orthorhombic LaAsSe in Pnma, No. 62, temperature: 600, bands: hse06, carriers: electrons, doping: 19 | strained cells' levels (r2SCAN, without spin-orbit coupling) | deformation potential Ξ of the conduction band: 3.1 eV
monoclinic AgCuSiTe3 in Cc, No. 9, temperature: 600, bands: hse06, carriers: electrons, doping: 19 | strained cells' levels (r2SCAN, without spin-orbit coupling) | deformation potential Ξ of the conduction band: 3.4 eV
monoclinic ZnAu2O4 in C2/m, No. 12, temperature: 900, bands: hse06, carriers: electrons, doping: 19 | strained cells' levels (r2SCAN, without spin-orbit coupling) | deformation potential Ξ of the conduction band: 3.6 eV
monoclinic CuAuSiTe3 in Cc, No. 9, temperature: 600, bands: hse06, carriers: electrons, doping: 19 | strained cells' levels (r2SCAN, without spin-orbit coupling) | deformation potential Ξ of the conduction band: 6.3 eV